Calculated properties

- Fe6Co (space group R-3m), (0001) face, 11.3 Å film: HSE06 computed E_g 0.00 eV
- InGa2AlO6 (space group C2/c), (001) surface, 5.2 Å film: LDA E_vac − E_VBM 7.33 eV
- Rh2NiAl4 (space group R-3m), neutral missing nickel atom (v_Ni), 28-atom cell: r²SCAN DOS within ~0.4 eV of E_F 0.302 states/eV per atom
- VRh2, (100) film, about 10 Å thick, with Pt for the outermost Rh: PBEsol vacuum work function 4.89 eV
- FeIn2O4 (space group I41/amd), iron-site copper (Cu_Fe), 1 in 4: r²SCAN (remark: doubtful: it includes the strain energy of another functional's geometry) substitutional energy 0.28 eV
- YFe2Ge2 (space group I4/mmm): HSE06 (remark: doubtful: the run may have ended in a false, metastable or unconverged electronic or spin state) DOS within ~0.2 eV of E_F 0.251 states/eV per atom, spin polarization near the Fermi level -0.21 %, largest single-site spin moment (m_max) 1.400 μ_B
- Mg2Sc2Ir4B (space group I4/mmm), (101) face, 9.4 Å film: HSE06 computed E_g 0.00 eV
- BeAg2SiSe4 (space group I-4): HSE06 E_f -0.52 eV/atom
- Ti2VAu (space group P42/mmc), titanium-site tungsten (W_Ti), 1 in 16: r²SCAN cell parameter a 5.005 Å, cell length c 4.978 Å, average distance from the dopant site to its 14 nearest neighbors 2.892 Å, per-atom volume change ΔV/V_0 -0.060 %
- HfTiCu3 (space group P4/nmm), hafnium-site zirconium (Zr_Hf), 1 in 8: r²SCAN substitutional energy 0.05 eV
- Na2HgSnSe4 (space group I-4), mercury-site silver (Ag_Hg), 1 in 4: DD-r2SCANH computed energy gap between occupied and unoccupied states 1.194 eV, total spin moment m_s of the cell 1 μ_B, largest single-site spin moment (m_max) 0.217 μ_B
- Sc8TeSe3 (space group Amm2): r2SCAN+SOC (remark: doubtful: it includes the strain energy of another functional's geometry) Sc2Te–Sc2Se mixing energy (I4/mmm endmembers as reference) 16.29 meV per atom